Simulation summary

Calculations on CaLa2O4 (Cmcm) with PBEsol+D3 (remark: doubtful) yield a hole mass (harmonic mean over directions) of 1.173 m_e.
With DFT (PBEsol), we obtain for monoclinic CsRbAgP (P21/m) a hole mass (harmonic mean over directions) of 1.256 m_e.
Calculations on NaZn2AlSe4 (Ama2) with DFT (PBEsol) (remark: doubtful) yield a hole mass (harmonic mean over directions) of 0.675 m_e.
Calculations on In3Al3As4P2 (Cm) (at 1 GPa) with DFT (r2SCAN) yield a hole mass (harmonic mean over directions) of 0.260 m_e.
Calculations on tetragonal Mg3BN3 (P4/mmm) with GLLB-SC (remark: doubtful) yield a hole mass (harmonic mean over directions) of 1.192 m_e.
Calculations on rhombohedral BaGa2PbO6 (R-3) with DFT (r2SCAN) (remark: doubtful) yield a hole mass (harmonic mean over directions) of 2.058 m_e.
Calculations on rhombohedral YOI (R-3m) ((0001) plane strained biaxially by +2.4%) with rev-vdW-DF2 yield a hole mass (harmonic mean over directions) of 0.815 m_e, an energy relative to the unstrained cell of 10.62 meV/atom and a mean in-plane stress, positive in tension of 2.941 GPa.
With AK13, we obtain for orthorhombic MgGa2GeN4 (Pmm2) (remark: doubtful) a hole mass (harmonic mean over directions) of 1.445 m_e.
Calculations on monoclinic C6H5NO3 (P21/m) (at 4 gigapascals) with rev-vdW-DF2 yield a hole mass (harmonic mean over directions) of 1.750 m_e.
With TASK, we obtain for InSbSe3 (P3m1) a hole mass (harmonic mean over directions) of 0.636 m_e.
Calculations on monoclinic C5H4O3 (P21/c) (at 4 gigapascals) with rVV10 yield a hole mass (harmonic mean over directions) of 4.049 m_e.
With DFT (r2SCAN), we obtain for orthorhombic LaTaO4 (remark: doubtful) a hole mass (harmonic mean over directions) of 2.546 m_e.
With HSE06+D3(BJ), we obtain for monoclinic C8H18N4O6 (P21/c) (at 0.5 gigapascals) (remark: doubtful) a hole mass (harmonic mean over directions) of 4.577 m_e.
With r2SCAN+rVV10, we obtain for rhombohedral LaYScAlO6 (R3) ([11-20] axis strained uniaxially by -1.5%) (remark: doubtful) a hole mass (harmonic mean over directions) of 1.832 m_e.
Calculations on Zn2GeSiN4 (I-4) with LAK (remark: doubtful) yield a hole mass (harmonic mean over directions) of 1.355 m_e.
With r2SCAN+D3(BJ), we obtain for monoclinic C3HClTe3 (P21/c) (at 6 gigapascals) (remark: doubtful) a hole mass (harmonic mean over directions) of 1.397 m_e.
Calculations on triclinic C4H8N2O2Se (P-1) ([010] axis strained uniaxially by +3%) with DFT (LDA) (remark: doubtful) yield a hole mass (harmonic mean over directions) of 4.124 m_e.
With DFT (PBEsol), we obtain for monoclinic Ga2Al4P5As (Cm) ((001) plane strained biaxially by +2%) a hole mass (harmonic mean over directions) of 0.284 m_e, an energy relative to the unstrained cell of 7.455 meV/atom and a mean in-plane stress, positive in tension of 2.859 GPa.
Calculations on chalcopyrite CuBSe2 (I-42d) (at 6 GPa) with DFT (r2SCAN) yield a hole mass (harmonic mean over directions) of 0.375 m_e.
Calculations on orthorhombic ScHSSe (Cmc21) ((010) plane strained biaxially by +2%) with r2SCAN+D3(BJ) (remark: doubtful) yield a hole mass (harmonic mean over directions) of 0.542 m_e.
Calculations on orthorhombic YAl2GaN4 (Cmmm) with revTPSS yield a hole mass (harmonic mean over directions) of 0.597 m_e.
Calculations on cubic LuGaO3 (Pm-3m) with DFT (r2SCAN) yield a hole mass (harmonic mean over directions) of 0.799 m_e.
With r2SCAN+rVV10, we obtain for monoclinic HfSnPt2Se8 (P2/m) a hole mass (harmonic mean over directions) of 0.491 m_e.
With DFT (PBEsol), we obtain for BaCaMg4As4 (Cmme) (remark: doubtful: the gap is so narrow that the bands may be inverted) a hole mass (harmonic mean over directions) of 0.396 m_e.